Crystal; Symmetry; Functional; Length of lattice vector a [angstrom]; Lattice parameter b [angstrom]; Lattice parameter c [angstrom]
SnSi4; Cm; r2SCAN meta-GGA; 6.924; 20.09; 3.998